Computed values

Calculations on Al<sub>3</sub>BSb<sub>4</sub> (Cm) with PBE yield a mean distance between the Sb site and its first-shell neighbors of 2.563 Å.